Computed values

## initially bare Al(111), after adsorbing 7.3 N per nm², 0.83 nm² cell
r²SCAN+rVV10 results
remark: a rebuilt layer, which a real surface needn't reach; from a provisional projection
mean ICOHP of the intact back bonds to Al before the modification (surface Al bonded to 1 N of the added atoms): -1.89 eV
mean ICOHP of the intact back bonds to Al after the modification (surface Al bonded to 1 N of the added atoms): -1.61 eV

## initially bare RuAl(110), after adsorbing 1.0 S per nm², 1.00 nm² cell
r²SCAN+rVV10 results
remark: from a provisional projection; r2SCAN+rVV10's magnetism here may be an artefact
mean ICOHP of the intact back bonds to Al before the modification (surface Ru bonded to 1 S of the added atoms): -1.94 eV
mean ICOHP of the intact back bonds to Al after the modification (surface Ru bonded to 1 S of the added atoms): -1.72 eV